Computed values

crystal	space group	functional	modulus of rigidity (Hill average) [GPa]	Young's modulus (Voigt–Reuss–Hill average) [GPa]	second-order elastic constant C11 [GPa]	second-order elastic constant C12 [GPa]	second-order elastic constant C13 [GPa]	second-order elastic constant C33 [GPa]
RbCrS2	R3m	PBEsol0	38.75	96.55	118.5	38.17	32.42	126.9